Within optB88-vdW, trigonal AlAsSiS [P3m1] is found to have a theoretical band gap E$_{g}$ of 1.29 eV. Within rVV10, monoclinic C$_{5}$FeS$_{5}$ [C2/c] (under 6 GPa pressure) is found to have a theoretical band gap E$_{g}$ of 1.24 eV. Within HSE12s, rhombohedral Ga$_{7}$P$_{2}$Bi$_{4}$Sb [R3m] (remark: doubtful) is found to have a theoretical band gap E$_{g}$ of 0.20 eV. Within SG4, tetragonal Ni$_{2}$IrPtCu$_{2}$Al$_{2}$ [P-4m2] is found to have a theoretical band gap E$_{g}$ of 0.00 eV.